formula  case  theory  remark  quadrupole coupling C_Q of ¹⁷O [MHz]
amorphous InGaZnO4 of low density (4.75 g/cm³)  O atom (bonded to 2 Ga and 1 Zn at 1.83 to 2.15 Å), defect-free, quenched sample 8  r2SCAN with semicore states  such values missed their lab check; a learned potential made the glass; the sign means little, as η is near 1  -3.45